Calculated properties

formula & space group & system & functional & remark & theoretical Eg [eV] \\
\hline
K2AcAlSe4 & P2/m & - & DSH & - & 2.1 \\
sodium ruthenium lead oxide (NaRuPb2O6) & R3, no. 146 & - & HSE06 hybrid DFT & doubtful: it relaxed to a cell whose proportions differ from the given one's by over 8% & 0.7 \\
AgSnBr3 & P1 & - & vdW-DF-cx & - & 2.3 \\
TaZrS3Te & P3m1, no. 156 & on the lattice of TaMoS3Te & DFT-LDA & - & 0.0 \\